Calculated properties

We ran B3LYP-D4/C-PCM with no outer waters on the aqueous species CuBr2⁻ (S = 0 state in a linear coordination environment) and found that its zero-point energy is 3.8 kJ/mol, its harmonic wavenumber of the symmetric stretch of the bonds to Cu is 172 cm-1 and its coordination number of Cu is 2.